Computed values

Formula	Space group	Theory	Remark	Result	experiment
TlCsSe	P3m1	r2SCAN+rVV10	-	net magnetization 0.00 μB per atom	-
BeTc2	I4/mcm	r²SCAN	-	mass density 9.56 g/cc; E_coh 5.73 eV per atom; density of states at the Fermi level 0.533 per eV per atom	-
In4Lu2O9	P-3c1	r²SCAN	-	net magnetization 0.00 μB per atom	-
eta-MgZn2	P63/mmc	r²SCAN	-	solar absorptance of a flat surface 23 %; −Re(ε)/Im(ε) at a wavelength of 250 nm 3.19; optical reflectance for 250 nm light 82 %; visible light transmittance of a film 10 nm thick 10 %	-
VAgK2S4	Fddd	HSE06	-	computed bandgap energy 2.32 eV	-
PbBF5	Cm	r²SCAN	-	largest squared coupling factor of the longitudinal thickness mode 24.2 %; piezoelectric coefficient e33 along the direction of its maximum 0.93 C m⁻²; maximum effective transverse piezoelectric coefficient e31,f 0.95 C m⁻²; (e31,f²/ε)_max 11.4 GPa; dh 36.4 pC/N; max. thickness-shear k² 20.3 %	-
Hg2SrK	P4/mmm	anisotropic Eliashberg theory in PBEsol	-	Tc (aniso. Eliashberg) 1.8 K	-
Ga2O3	P-3m1	a calculation of effective masses (r2SCAN on HSE06's structure, without spin-orbit coupling)	-	average hole effective mass 2.43 m₀; electron density-of-states effective mass 0.34 m₀; minimum directional electron effective mass 0.30 m₀; maximum directional electron effective mass 0.47 m₀; energy of the next band above the CBM at the same k-point, relative to the CBM 3.06 eV; DOS effective mass md* for holes 9.54 m₀	Ga2O3 (β, C2/m): electron mass 0.28 m_e
VKBr6	I-4	r2SCAN+rVV10	without LO-TO splitting	highest-frequency Γ mode without LO–TO splitting 217 cm^-1	-
PbBrCl3	P-1	r²SCAN	-	r2SCAN electronic dielectric constant 4.59	-
CsH	P6_3/mmc	r2SCAN+rVV10	-	computed bandgap energy 2.42 eV	CsH (Fm-3m): band gap 4.4 eV (at zero pressure)
L12 Rh3Th	-	r²SCAN	-	300 K resistivity of 8-nm-wide square nanowires calculated with the r²SCAN functional 19.1 μΩ cm	-
Mo2KCsS6	P1	r²SCAN	-	static relative permittivity 9.1	-
CrLiS2	I4_1/amd	r²SCAN	-	me* 0.29 m₀	-
Pt5Ba4Si3	R3	GGA-PBE	-	ħω_p (minimum over directions) 2.26 eV; maximum plasma frequency over all directions 2.40 eV; rms group velocity of electrons at the Fermi energy 3.14 10⁵ m/s; ρλ figure of merit 30.5 10⁻¹⁶ Ω m²; resistivity–mean free path product along the most favorable axis 29.7 10⁻¹⁶ Ω m²; product of bulk resistivity and mean free path along the least favourable axis 31.0 10⁻¹⁶ Ω m²	-
Zr2Rb2O5	C2/m	r²SCAN	-	net magnetization 0.00 μB per atom	-
Zn2NH2F3	Cm	r2SCAN+rVV10	without LO-TO splitting	highest-frequency Γ mode without LO–TO splitting 3530 cm^-1	-
Zn3Pt4Ge5	P-4m2	r²SCAN	-	net magnetization 0.00 μB per atom	-
RhHfSi	Pnma	GGA-PBEsol	-	mean atomic volume 15.4 Å³/atom	-
CsRb2LuF6	P21/c	r²SCAN	-	mass density 4.55 g/cc; energy above the convex hull of competing phases 20 meV/atom; E_coh 4.71 eV per atom	-
Cs2ZnOsC6N6	Fm-3m	r2SCAN+rVV10	-	mean atomic volume 18.5 Å³/atom	-
Ca3As2P	P-62m	r2SCAN+rVV10	-	mass density 3.30 g/cc; energy above the convex hull of competing phases -1 meV/atom; E_coh 4.01 eV per atom	-
RhAsS	P2_13	r²SCAN	-	net magnetization 0.00 μB per atom	-
LaB6	Pm-3m	PBEsol, Reuss's bound at 300 K	-	PBEsol Reuss bulk modulus KR at 300 K 173 GPa	bulk modulus 173 GPa (CaB6 type)